Simulation summary

Task: estimate the vdW-DF-C09 result for NiBrI (space group R3m) ((0001)-plane biaxial strain: +3%).
Answer: magnetic moment 0.0 Bohr magnetons per atom

Task: estimate the PBEsol result for Fe₇CoPdNi₅ (space group P4mm) (remark: doubtful).
Answer: magnetic moment 1.6 Bohr magnetons per atom

Q: What does AM05 give for MgMnO₃ ilmenite (remark: not the ground state)?
A: The magnetic moment is 0.6 Bohr magnetons per atom.

Task: estimate the PBE+U result for Cs₂KMn₃F₉ (space group R3m).
Answer: magnetic moment 0.3 Bohr magnetons per atom

Q: What does PBE+U give for Ca₃Gd₄Pt₄Sn₁₃ (space group P4/m)?
A: The magnetic moment is 1.2 Bohr magnetons per atom.

Task: estimate the r²SCANh result for M'-type dysprosium tantalate (remark: not the ground state).
Answer: magnetic moment 0.8 Bohr magnetons per atom

Task: estimate the PBE result for Fe₅Co₄Pd (space group P4/mmm) ((001)-plane biaxial strain: +1%).
Answer: magnetic moment 2.1 Bohr magnetons per atom

Q: What does PBE give for TiTaO₄ (space group P-4m2)?
A: The magnetic moment is 0.1 Bohr magnetons per atom.

Task: estimate the r2SCAN result for VPd₃ (space group Fmmm).
Answer: magnetic moment 0.0 Bohr magnetons per atom

Task: estimate the revPBE result for MnFe₂Pd₄Pt₅ (space group Pmm2).
Answer: magnetic moment 1.1 Bohr magnetons per atom

Task: estimate the LDA result for FeNbS2Se2 (space group P-6m2).
Answer: magnetic moment 0.2 Bohr magnetons per atom

Task: estimate the PBE+D3(BJ) result for InVSe₄ (space group P2/m) ([001], [010] shear strain component = +4.5%).
Answer: magnetic moment 0.1 Bohr magnetons per atom

Q: What does r2SCAN give for MnVO2S2 (space group Pm) (at 12 GPa)?
A: The magnetic moment is 0.6 Bohr magnetons per atom.

Task: estimate the PBEsol result for La₂NiO₄ (space group Fmmm) ((110)-plane biaxial strain: -1.2%).
Answer: magnetic moment 0.0 Bohr magnetons per atom

Task: estimate the LAK result for L12 Ni₃Fe (space group Pm-3m) ((001)-plane biaxial strain: +2%).
Answer: magnetic moment 1.4 Bohr magnetons per atom
Experimentally, unstrained Ni3Fe (Cu3Au type, Pm-3m) has a saturation moment per atom of 1.2 μB (0 K, ordered state).

Task: estimate the optB88-vdW result for TiFeCl₆ (space group R3).
Answer: magnetic moment 0.5 Bohr magnetons per atom